formula	symmetry	system	functional	remark	result
Co3NiNb2	P6_3/mmc	-	WC	-	theoretical Eg 0.00 eV
ordered Zr0.5Ti0.5Nb2N3	C2	-	r2SCAN meta-GGA	-	cell volume per atom 10.8 Å³ per atom
HfZrGe2O8	Cm	-	DFT (PBE)	-	average distance from the Ge site to its 6 nearest neighbors 1.949 Å
RhSc6Te2	P-62m	-	DFT-LDA	-	mean density of states in a window of roughly ±0.2 eV centred on EF 1.137 states/eV per atom
Cs2CdHgCl6	Fm-3m	-	PET-MAD-S 1.6 (machine-learned potential)	without LO-TO splitting	maximum zone-center phonon frequency (no LO-TO splitting) 279 cm-1
NbSTe	P63mc	-	SCAN	-	mean density of states in a window of roughly ±0.2 eV centred on EF 1.054 states/eV per atom
SnGe5Si2	P3m1	-0.5% uniaxial strain along [0001]	GFN1-xTB (tight binding)	-	mean density of states in a window of roughly ±0.2 eV centred on EF 0.103 states/eV per atom; energy relative to the unstrained structure 0.219 meV per atom; uniaxial stress (+ tensile, − compressive) -0.552 GPa
ordered Ca0.5Sr0.5TiO3	Pmm2	+2.25% [100] uniaxial strain, lateral dimensions fixed	r2SCANh	-	theoretical Eg 3.28 eV
GaAl2BAs4	P-42m	+1.2% (001) biaxial strain	HSE06@PBE	-	theoretical Eg 1.05 eV
calcium titanium oxide (CaTiO3)	Imma	-	rSCAN	-	conduction-band effective mass 0.78 m_0
ordered ZnS0.25Se0.25Te0.5	Pm	-	PET-OMat-S+D3(BJ) (machine-learned potential)	-	compression modulus 54 GPa
Si2N2O	Cmc21	-4.5% biaxial strain in the (001) plane, other dimensions held	DFT (PBEsol)	-	average nearest-neighbor distance 1.658 Å; minimum first-shell coordination distance d_min of O 1.622 Å; maximum distance from O to its first-shell neighbors 1.622 Å